- Y<sub>3</sub>AlN (Pm-3m, No. 221): PET-OMat-S (machine-learned potential) Hill shear modulus 68.31 GPa, E<sub>Hill</sub> 161.4 GPa, elastic tensor component C<sub>11</sub> 180.1 GPa, elastic tensor component C<sub>12</sub> 36.70 GPa, elastic tensor component C<sub>44</sub> 66.14 GPa, Poisson's ratio (Hill) 0.182
- Sc3P2Bi (P63/mmc): PET-OMat-S (machine-learned potential) Hill shear modulus 43.09 GPa, E<sub>Hill</sub> 109.2 GPa, elastic tensor component C<sub>11</sub> 123.6 GPa, elastic tensor component C<sub>12</sub> 62.15 GPa, elastic tensor component C<sub>13</sub> 46.06 GPa, elastic tensor component C<sub>33</sub> 146.5 GPa
- BeHg3Se2Te2 (Pmm2): PET-MAD-S 1.6 (machine-learned potential) Hill shear modulus 18.04 GPa, E<sub>Hill</sub> 48.01 GPa, Poisson's ratio (Hill) 0.331, polycrystalline longitudinal sound velocity 3.118 km/s, transverse acoustic velocity v<sub>T</sub> in polycrystalline form 1.568 km/s, Debye characteristic temperature from elastic data 170.4 K
- MnFe<sub>2</sub>Al (F-43m, No. 216): SevenNet-0 (machine-learned potential) (remark: not the ground state) Hill shear modulus 40.64 GPa, E<sub>Hill</sub> 108.7 GPa, elastic tensor component C<sub>11</sub> 132.7 GPa, elastic tensor component C<sub>12</sub> 100.4 GPa, elastic tensor component C<sub>44</sub> 73.93 GPa, Poisson's ratio (Hill) 0.337
- Mg<sub>3</sub>InN<sub>3</sub> (P6<sub>3</sub>/mmc, No. 194): PET-OMat-S (machine-learned potential) Hill shear modulus 31.36 GPa, E<sub>Hill</sub> 83.83 GPa, elastic tensor component C<sub>11</sub> 125.0 GPa, elastic tensor component C<sub>12</sub> 70.77 GPa, elastic tensor component C<sub>13</sub> 41.13 GPa, elastic tensor component C<sub>33</sub> 224.4 GPa
- AsOF (P2<sub>1</sub>, No. 4), initial structure: P1: SevenNet-0+D3(BJ) (machine-learned potential) Hill shear modulus 8.81 GPa, E<sub>Hill</sub> 21.55 GPa, structural energy difference relative to the P21 form 0.00 meV per atom, Poisson's ratio (Hill) 0.223
- anti-Ruddlesden-Popper Sr<sub>4</sub>Sb<sub>2</sub>O: MACE-MPA-0 (machine-learned potential) Hill shear modulus 26.60 GPa, E<sub>Hill</sub> 65.65 GPa, elastic tensor component C<sub>11</sub> 81.10 GPa, elastic tensor component C<sub>12</sub> 19.91 GPa, elastic tensor component C<sub>13</sub> 22.48 GPa, elastic tensor component C<sub>33</sub> 78.50 GPa
- CsHBr<sub>2</sub> (I4/mcm, No. 140), fixed TlHBr<sub>2</sub> cell: MACE-MPA-0 (machine-learned potential) Hill shear modulus 7.46 GPa, E<sub>Hill</sub> 20.18 GPa, elastic tensor component C<sub>11</sub> 32.40 GPa, elastic tensor component C<sub>12</sub> 20.44 GPa, elastic tensor component C<sub>13</sub> 18.59 GPa, elastic tensor component C<sub>33</sub> 26.70 GPa
- Sr<sub>2</sub>Ca<sub>3</sub>Pt<sub>2</sub> (C2/m, No. 12): PET-OMat-S (machine-learned potential) Hill shear modulus 14.15 GPa, E<sub>Hill</sub> 36.18 GPa, Poisson's ratio (Hill) 0.278, polycrystalline longitudinal sound velocity 2.991 km/s, transverse acoustic velocity v<sub>T</sub> in polycrystalline form 1.659 km/s, Debye characteristic temperature from elastic data 174.0 K
- CaZrTeO<sub>6</sub> (P312, No. 149): BEEF-vdW Hill shear modulus 44.02 GPa, E<sub>Hill</sub> 113.5 GPa, elastic tensor component C<sub>11</sub> 210.0 GPa, elastic tensor component C<sub>12</sub> 102.5 GPa, elastic tensor component C<sub>13</sub> 43.89 GPa
- NbRh<sub>2</sub>Co (P4/mmm, No. 123): PET-OMat-S (machine-learned potential) Hill shear modulus 133.9 GPa, E<sub>Hill</sub> 336.6 GPa, elastic tensor component C<sub>11</sub> 349.5 GPa, elastic tensor component C<sub>12</sub> 167.0 GPa, elastic tensor component C<sub>13</sub> 172.0 GPa, elastic tensor component C<sub>33</sub> 361.0 GPa
- InAl2P2Sb (Cm): r2SCAN meta-GGA Hill shear modulus 38.82 GPa, E<sub>Hill</sub> 98.30 GPa, Poisson's ratio (Hill) 0.266, Vickers hardness (empirical model) 5.862 GPa, polycrystalline longitudinal sound velocity 5.568 km/s
- Li2RaSiSe4 (I-42m): PET-MAD-S 1.6 (machine-learned potential) Hill shear modulus 16.25 GPa, E<sub>Hill</sub> 43.09 GPa, elastic tensor component C<sub>11</sub> 59.65 GPa, elastic tensor component C<sub>12</sub> 31.85 GPa, elastic tensor component C<sub>13</sub> 32.95 GPa, elastic tensor component C<sub>33</sub> 56.98 GPa
- Si<sub>3</sub>Bi<sub>4</sub> (P-43m, No. 215): r2SCAN meta-GGA Hill shear modulus 20.44 GPa, E<sub>Hill</sub> 52.84 GPa, elastic tensor component C<sub>11</sub> 63.58 GPa, elastic tensor component C<sub>12</sub> 31.82 GPa, elastic tensor component C<sub>44</sub> 24.21 GPa
- BeZnSi<sub>2</sub>As<sub>4</sub> (C2, No. 5): MACE-MPA-0 (machine-learned potential) Hill shear modulus 36.70 GPa, E<sub>Hill</sub> 94.52 GPa, maximum zone-centre phonon frequency ω<sub>max</sub> of the modelled cell 480.7 cm^-1, energy per atom referenced to the I-4 atomic arrangement 1.387 meV per atom, Poisson's ratio (Hill) 0.288, polycrystalline longitudinal sound velocity 5.362 km/s
- B<sub>4</sub>P<sub>3</sub>Bi (Amm2, No. 38): r2SCAN meta-GGA Hill shear modulus 123.6 GPa, E<sub>Hill</sub> 285.8 GPa, Poisson's ratio (Hill) 0.156, polycrystalline longitudinal sound velocity 7.598 km/s, transverse acoustic velocity v<sub>T</sub> in polycrystalline form 4.850 km/s, Debye characteristic temperature from elastic data 664.3 K